Computed values

triclinic CsMnSn2Cl8 (space group P-1, #2) / r²SCAN+U+rVV10 / electron effective mass: 8.90 electron masses
triclinic Rb2AgNp3S8 (space group P1, #1) / r²SCAN+rVV10 / electron effective mass: 4.40 electron masses